Simulation summary

crystal  symmetry  case  functional  remark  result  measured
BaHfO2F2  R3m, no. 160  -  SevenNet-0 (machine-learned potential)  -  G_H 27.21 GPa; VRH-averaged elastic modulus E 75.77 GPa; elastic stiffness constant C11 137.3 GPa; elastic stiffness constant C12 120.1 GPa; elastic stiffness constant C13 88.15 GPa; elastic stiffness constant C33 186.8 GPa  -
InAlN2  P4/mmm, no. 123  -  r²SCAN  -  G_H 143.9 GPa; VRH-averaged elastic modulus E 354.7 GPa; elastic stiffness constant C11 446.4 GPa; elastic stiffness constant C12 59.33 GPa; elastic stiffness constant C13 157.6 GPa  -
Ba2La2CuO6  I4/mmm, no. 139  -  PET-OMat-S (machine-learned potential)  -  G_H 41.89 GPa; VRH-averaged elastic modulus E 107.0 GPa; elastic stiffness constant C11 161.9 GPa; elastic stiffness constant C12 40.27 GPa; elastic stiffness constant C13 48.61 GPa; elastic stiffness constant C33 124.5 GPa  -
cubic perovskite MgSnO3  -  -  GGA-PBE  -  G_H 69.38 GPa; VRH-averaged elastic modulus E 180.9 GPa; elastic stiffness constant C11 294.6 GPa; elastic stiffness constant C12 83.51 GPa; elastic stiffness constant C44 52.06 GPa  -
RuNi2AgAl4  R-3m, no. 166  -  PET-OMat-S (machine-learned potential)  -  G_H 57.32 GPa; VRH-averaged elastic modulus E 152.3 GPa; elastic stiffness constant C11 252.9 GPa; elastic stiffness constant C12 112.5 GPa; elastic stiffness constant C13 94.96 GPa; elastic stiffness constant C33 226.5 GPa  -
MgHgSeTe  Pmm2, no. 25  -  PBEsol+D3  -  G_H 11.19 GPa; VRH-averaged elastic modulus E 31.11 GPa; Poisson's ratio (Hill) 0.390; polycrystalline P-wave velocity 3.241 km s⁻¹; polycrystalline transverse sound velocity 1.376 km s⁻¹  -
Pb4SSe2Te  P3m1, no. 156  -  PET-OMAD-S (machine-learned potential)  -  G_H 9.88 GPa; VRH-averaged elastic modulus E 27.11 GPa; elastic stiffness constant C11 52.37 GPa; elastic stiffness constant C12 42.79 GPa; elastic stiffness constant C13 12.69 GPa; elastic stiffness constant C33 75.41 GPa  -
CrMoO6  P4/mmm, no. 123  -  PET-OMat-S (machine-learned potential)  -  G_H 84.48 GPa; VRH-averaged elastic modulus E 203.6 GPa; elastic stiffness constant C11 206.1 GPa; elastic stiffness constant C12 100.3 GPa; elastic stiffness constant C13 10.54 GPa; elastic stiffness constant C33 389.4 GPa  -
CaCdBr4  C2/m, no. 12  cell parameters taken from CaCdCl4  PET-OMat-S+D3(BJ) (machine-learned potential)  -  G_H 15.13 GPa; VRH-averaged elastic modulus E 40.90 GPa  -
Mn4Se3Te  Pmm2  -  MACE-MPA-0 (machine-learned potential)  -  G_H 24.37 GPa; VRH-averaged elastic modulus E 62.74 GPa  -
MgCr2O4  Fd-3m  -  GGA-PBEsol  not the ground state  G_H 72.37 GPa; VRH-averaged elastic modulus E 192.3 GPa; elastic stiffness constant C11 250.7 GPa; elastic stiffness constant C12 155.9 GPa; elastic stiffness constant C44 96.10 GPa; largest local magnetic moment (spin contribution) 2.835 Bohr magnetons  ordered moment 2.63 μB (for Cr, 4.2 K)
Sr2SnTiO6  P4/mmm  -  GGA-PBEsol  -  G_H 102.4 GPa; VRH-averaged elastic modulus E 255.9 GPa; elastic stiffness constant C11 306.6 GPa; elastic stiffness constant C12 114.0 GPa; elastic stiffness constant C13 93.49 GPa  -
NaGa3Al  P6/mmm, no. 191  -  PET-MAD-S 1.6 (machine-learned potential)  -  G_H 11.39 GPa; VRH-averaged elastic modulus E 31.55 GPa; elastic stiffness constant C11 61.31 GPa; elastic stiffness constant C12 27.17 GPa; elastic stiffness constant C13 43.11 GPa; elastic stiffness constant C33 76.55 GPa  -
ScAl2  Fd-3m, no. 227  cell parameters taken from DyAl2  CHGNet 0.3.0 (machine-learned potential)  -  G_H 3.41 GPa; VRH-averaged elastic modulus E 9.97 GPa; elastic stiffness constant C11 49.19 GPa; elastic stiffness constant C12 44.29 GPa; elastic stiffness constant C44 4.25 GPa; Poisson's ratio (Hill) 0.464  -
zinc-blende GaP  F-43m  -  PET-OMat-S (machine-learned potential)  -  G_H 49.92 GPa; VRH-averaged elastic modulus E 122.6 GPa; elastic stiffness constant C11 122.1 GPa; elastic stiffness constant C12 51.54 GPa; elastic stiffness constant C44 63.02 GPa; Poisson's ratio (Hill) 0.228  shear modulus 56.5 GPa, Young's modulus 142 GPa, C11 138.2 GPa (single crystal, 300 K), C12 62.53 GPa (zincblende, single crystal, 300 K, n-type, 1-8e16 cm-3), C44 70.47 GPa (zincblende, single crystal, 300 K, n-type, 1-8e16 cm-3), Poisson's ratio 0.305 (298 K)
Zn2SeTe  P3m1, no. 156  -  Stillinger-Weber (force field)  -  G_H 32.75 GPa; VRH-averaged elastic modulus E 86.22 GPa; total energy with respect to the R3m structure 0.00 meV/atom; Poisson's ratio (Hill) 0.316; polycrystalline P-wave velocity 4.724 km s⁻¹; polycrystalline transverse sound velocity 2.449 km s⁻¹  -